DFT results

hexagonal NaLaPd10 in P6/mmm, No. 191 | SevenNet-l3i5 (machine-learned potential) (remark: without LO-TO splitting) | highest phonon wavenumber at q = 0 (without LO–TO splitting): 250 cm^-1
Fe7Co in Cmmm | MEAM (force field) (remark: without LO-TO splitting) | highest phonon wavenumber at q = 0 (without LO–TO splitting): 298 cm^-1